First-principles data

Q: What does r2SCAN molecular dynamics give for the B primary knock-on atom (PKA) in cubic boron nitride (BN) in #216 (51.4 eV PKA bonded to 4 N, 184-atom supercell, 0 K, recoil along [1 1 0.17], 28° from the direction to a bonded neighbor, impact parameter 0.3 Å relative to the B atom 2.5 Å ahead, single trajectory)?
A: The instantaneous KE of the primary recoil (t = 22.5 fs) is 4.23 eV, the instantaneous KE of the primary recoil (t = 35.51 fs) is 0.42 eV, the instantaneous KE of the primary recoil (t = 50.6 fs) is 1.51 eV, the instantaneous KE of the primary recoil (t = 76.95 fs) is 1.18 eV, the instantaneous KE of the primary recoil (t = 115.14 fs) is 0.92 eV and the instantaneous KE of the primary recoil (t = 172.15 fs) is 0.03 eV.

Q: What does r2SCAN molecular dynamics give for the Ga primary knock-on atom (PKA) in GaInAs2 (CuAu-ordered ZB, 4 As neighbours, 144 atoms, 0 K, E_R = 13.1 eV along [0.79 -1 -0.08], 30° from the nearest bond, 0.6 Å impact parameter at the Ga atom 4.1 Å ahead, single run)?
A: The instantaneous KE of the primary recoil (t = 59.08 fs) is 3.36 eV, the instantaneous KE of the primary recoil (t = 89.02 fs) is 1.24 eV, the instantaneous KE of the primary recoil (t = 128.94 fs) is 0.57 eV, the instantaneous KE of the primary recoil (t = 196.44 fs) is 0.23 eV, the instantaneous KE of the primary recoil (t = 293.42 fs) is 0.07 eV and the instantaneous KE of the primary recoil (t = 435.81 fs) is 0.03 eV.

Q: What does r2SCAN molecular dynamics give for a recoiling Si atom in Si2N2O (sinoite structure, axes c < b < a, bonded to 3 N and 1 O, 200-atom cell at 0 K, kicked about 3° off the line of one of its bonds, towards that neighbour, 3° from pointing at a bonded neighbour, 97° from the c axis, on a line that passes 0.1 Å from the O atom 1.6 Å ahead, one trajectory after a recoil of 32.6 eV)?
A: The instantaneous KE of the primary recoil (t = 415.71 fs) is 0.04 eV.

Task: estimate the r2SCAN molecular dynamics result for the Al primary knock-on atom (PKA) in cubic aluminum antimonide (AlSb) in #216 (144-atom simulation box at 0 K, one trajectory at recoil energy 18.8 eV, 4 bonded Sb neighbours, knock-on along [-1 -0.72 0.65] at 11° to the direction towards one of them, Sb atom 2.6 Å forward along the recoil axis and 0.5 Å off it).
Answer: instantaneous KE of the primary recoil (t = 3.91 fs) 17.54 eV, instantaneous KE of the primary recoil (t = 4.91 fs) 16.62 eV, instantaneous KE of the primary recoil (t = 7.02 fs) 13.52 eV, instantaneous KE of the primary recoil (t = 10.88 fs) 4.96 eV, instantaneous KE of the primary recoil (t = 16.12 fs) 3.03 eV and instantaneous KE of the primary recoil (t = 24.43 fs) 8.33 eV

Q: What does r2SCAN molecular dynamics give for a recoiling S atom in MoS2 (2H polytype, bonded to 3 Mo, 150-atom cell at 0 K, at r2SCAN+rVV10's lattice, kicked about 3° off the line of one of its bonds, towards that neighbour, 3° from pointing at a bonded neighbour, 47° from the c axis, on a line that passes 0.1 Å from the Mo atom 2.4 Å ahead, one trajectory after a recoil of 24.8 eV)?
A: The instantaneous KE of the primary recoil (t = 39.83 fs) is 6.39 eV, the instantaneous KE of the primary recoil (t = 58.65 fs) is 3.20 eV, the instantaneous KE of the primary recoil (t = 91.55 fs) is 0.79 eV, the instantaneous KE of the primary recoil (t = 132.01 fs) is 0.77 eV, the instantaneous KE of the primary recoil (t = 197.03 fs) is 0.67 eV and the instantaneous KE of the primary recoil (t = 298.85 fs) is 0.01 eV.

Task: estimate the r2SCAN molecular dynamics result for a recoiling C atom in SiC in P63mc (4H polytype, on one of the polytype's inequivalent sites, bonded to 4 Si, 192-atom cell at 0 K, kicked along [-1 0.52 0.48 0.73], 45° from pointing at a bonded neighbour, on a line that passes 0.9 Å from the Si atom 4.3 Å ahead, one trajectory after a recoil of 27.1 eV).
Answer: instantaneous KE of the primary recoil (t = 23.77 fs) 4.39 eV, instantaneous KE of the primary recoil (t = 35.57 fs) 1.24 eV, instantaneous KE of the primary recoil (t = 53.82 fs) 0.76 eV, instantaneous KE of the primary recoil (t = 81.29 fs) 0.12 eV, instantaneous KE of the primary recoil (t = 121.29 fs) 0.20 eV and instantaneous KE of the primary recoil (t = 182.94 fs) 0.03 eV